DFT results

bare W(110) vs. amorphous Si3N4, NH2 and NH densities 4.3 and 4.3 nm⁻², initial uptake of Si2Cl6 with no inhibitor, 10 Pa precursor partial pressure / transition-state theory on r²SCAN+rVV10 (no better than guessing on published processes) (remark: this method missed its lab check on sticking probabilities; first steps on ideal surfaces, not a film's selectivity; one patch of a glass that a learned potential made; the slab has a lower form; this approach missed its lab check on selectivity) / log10 of the uptake rate on W(110) over that on Si3N4 (250 °C) 1.6 / log10 of the uptake rate on W(110) over that on Si3N4 (400 °C) 2.5 / log10 of the uptake rate on W(110) over that on Si3N4 (550 °C) 2.6